1. clean Pt(111) surface, reaction Ru(tmm)(CO)3 → C7H5O3Ru* + H* (by C-H scission; Ru(tmm)(CO)3 = tricarbonyl(trimethylenemethane)ruthenium) at a full inhibitor layer of ethanol (bound by EtOH → C2H5O* + ½ H2; 4.2 per nm²), surface cell area 1.67 nm², p = 10 Pa: transition-state theory on optB88-vdW//r2SCAN+rVV10 (remark: not checked against measurements; the reference layer relaxed to a lower form; with estimated vibrations) log10[k(250 °C)/s⁻¹] for the adsorbed precursor state reacting -6.5
2. MoCl$_{5}$-treated amorphous Ta$_{2}$O$_{5}$ (4.7 OH/nm², bearing MoCl$_{4}$* and Cl*, with one O transferred from the surface to Mo in the optimized geometry), reaction MoOCl4* + H2 → MoHCl4(OH)*, surface cell area 1.27 nm², p = 10 Pa: transition-state theory on optB88-vdW//r2SCAN+rVV10 (remark: not checked against measurements; a higher saddle may lie on the way; one patch of a glass that a learned potential made; the precursor's own reaction is doubtful; the reference surface relaxed to a lower form; the slab has a lower form; with estimated vibrations) log10[k(250 °C)/s⁻¹] for the adsorbed precursor state reacting -8.5
3. clean Co(0001) surface, reaction Mo(MeCp)(CO)2(NO) → Mo(MeCp)(CO)(NO)* + CO* (Mo(MeCp)(CO)2(NO) = dicarbonyl(methylcyclopentadienyl)(nitrosyl)molybdenum), surface cell area 0.84 nm², p = 10 Pa: transition-state theory on rev-vdW-DF2//r2SCAN+rVV10 (remark: this method missed its lab check on sticking probabilities; a higher saddle may lie on the way) log10[k(250 °C)/s⁻¹] for the adsorbed precursor state reacting 10.0
4. amorphous Si$_{3}$N$_{4}$ surface with 4.3 NH$_{2}$ nm⁻² and 4.3 NH nm⁻², reaction Ru(tmm)(CO)3 → Ru(tmm)(CO)2* + CO (Ru(tmm)(CO)3 = tricarbonyl(trimethylenemethane)ruthenium) at a full inhibitor layer of butylamine (bound by BuNH2 → C4H11N*; 1.7 per nm²), surface cell area 1.16 nm², p = 10 Pa: transition-state theory on optB88-vdW//r2SCAN+rVV10 (remark: not checked against measurements; an unconfirmed saddle; its edge-sharing tetrahedra may be unusually reactive; one patch of a glass that a learned potential made; the reference layer relaxed to a lower form; the slab has a lower form; with estimated vibrations) log10[k(250 °C)/s⁻¹] for the adsorbed precursor state reacting -3.9
5. bare Ru(0001), reaction Ru(chd)(CO)3 → C9H7O3Ru* + H* (by C-H scission; Ru(chd)(CO)3 = tricarbonyl(1,3-cyclohexadiene)ruthenium) at a full inhibitor layer of 3-hexyne (bound by hexyne → C6H9* + ½ H2; 3.2 per nm²), 1.57 nm² cell, gas at 10 Pa: transition-state theory on rev-vdW-DF2//r2SCAN+rVV10 (remark: not checked against measurements; an unconfirmed saddle; the inhibitors move aside, over an unknown barrier; with estimated vibrations) log10[k(250 °C)/s⁻¹] for the adsorbed precursor state reacting -8.5
6. a-Al$_{2}$O$_{3}$ (7.2 OH/nm²), reaction MoCl5 → MoCl4* + Cl* at a full inhibitor layer of 1,3-diisopropylimidazol-2-ylidene (bound by IiPr → IiPr*; 0.9 per nm²), surface cell area 1.11 nm², p = 10 Pa: transition-state theory on HSE06-D3(BJ)//r2SCAN+rVV10 (remark: not checked against measurements; from a constrained structure, not a true saddle; one patch of a glass that a learned potential made; the slab has a lower form; with estimated vibrations) log10[k(400 °C)/s⁻¹] for the adsorbed precursor state reacting 5.6
7. clean W(110) surface, reaction Mo(NtBu)2(NMe2)2 → Mo(NtBu)(NMe2)2* + NtBu* (Mo(NtBu)2(NMe2)2 = bis(tert-butylimido)bis(dimethylamido)molybdenum) at a full inhibitor layer of butanal (bound by butanal → C4H7O* + ½ H2; 4.0 per nm²), surface cell area 1.48 nm², p = 10 Pa: transition-state theory on rev-vdW-DF2//r2SCAN+rVV10 (remark: not checked against measurements; from a constrained structure, not a true saddle; its electronic state is in doubt; with estimated vibrations) log10[k(250 °C)/s⁻¹] for the adsorbed precursor state reacting -55.6
8. amorphous SiO2 with 4.1 OH per nm², reaction O-H* + MoCl5 → O-MoCl4* + HCl at a full inhibitor layer of butanoic acid (bound by nPrCOOH + OH* → C4H7O2* + H2O; 3.4 per nm²), 1.45 nm² cell, gas at 10 Pa: transition-state theory on HSE06-D3(BJ)//r2SCAN+rVV10 (remark: not checked against measurements; an unconfirmed saddle; one patch of a glass that a learned potential made; the slab has a lower form; with estimated vibrations) log10[k(400 °C)/s⁻¹] for the adsorbed precursor state reacting -9.1
9. pristine TiN(100), reaction [CH3O]* + Ru(PhEt)(Et-chd) → [CH3O]Ru(PhEt)* + Et-chd (Ru(PhEt)(Et-chd) = (1-ethyl-1,4-cyclohexadiene)(ethylbenzene)ruthenium) at a full inhibitor layer of trimethoxy(propyl)silane (bound by Si(nPr)(OMe)3 → SiC5H13O2* + CH3O*; 1.7 per nm²), less one molecule per cell,, surface cell area 1.78 nm², p = 10 Pa: transition-state theory on rev-vdW-DF2//r2SCAN+rVV10 (remark: not checked against measurements; a spectator ligand has slipped on or left its metal; from a constrained structure, not a true saddle; with estimated vibrations) log10[k(250 °C)/s⁻¹] for the adsorbed precursor state reacting -13.5
10. hydroxylated m-ZrO$_{2}$($\bar{1}$11) with 4.5 bridging OH/nm², reaction MoCl5 → MoCl4* + Cl* at a full inhibitor layer of aniline (bound by aniline + OH* → C6H6N* + H2O; 2.3 per nm²), less one molecule per cell,, surface cell area 1.33 nm², p = 10 Pa: transition-state theory on rev-vdW-DF2//r2SCAN+rVV10 (remark: not checked against measurements; with estimated vibrations) log10[k(400 °C)/s⁻¹] for the adsorbed precursor state reacting 9.7
11. a-HfO$_{2}$ (6.7 OH/nm²), reaction O-H* + Ru(cymene)(chd) → O-Ru(chd)(cymene·H)* (Ru(cymene)(chd) = (1,3-cyclohexadiene)(p-cymene)ruthenium), surface cell area 1.19 nm², p = 10 Pa: transition-state theory on rev-vdW-DF2//r2SCAN+rVV10 (remark: this method missed its lab check on sticking probabilities; a lower path may exist; one patch of a glass that a learned potential made; with estimated vibrations) log10[k(250 °C)/s⁻¹] for the adsorbed precursor state reacting -1.7
12. clean Mo(110) surface, reaction Mo(CO)6 → Mo(CO)5* + CO* at a full inhibitor layer of butylphosphonic acid (bound by BuPO3H2 → PC4H10O3* + ½ H2; 5.9 per nm²), less one molecule per cell,, surface cell area 1.54 nm², p = 10 Pa: transition-state theory on optB88-vdW//r2SCAN+rVV10 (remark: not checked against measurements; from a constrained structure, not a true saddle; the reference layer relaxed to a lower form; with estimated vibrations) log10[k(250 °C)/s⁻¹] for the adsorbed precursor state reacting -60.1
13. clean Cu(111) surface, reaction Hf(NMe2)4 → Hf(NMe2)3* + NMe2* (Hf(NMe2)4 = tetrakis(dimethylamido)hafnium) at a full inhibitor layer of pyrrole (bound by pyrrole → C4H4N* + ½ H2; 4.0 per nm²), less one molecule per cell,, surface cell area 1.48 nm², p = 10 Pa: transition-state theory on rev-vdW-DF2//r2SCAN+rVV10 (remark: not checked against measurements; from a constrained structure, not a true saddle; the inhibitors move aside, over an unknown barrier; with estimated vibrations) log10[k(250 °C)/s⁻¹] for the adsorbed precursor state reacting 9.2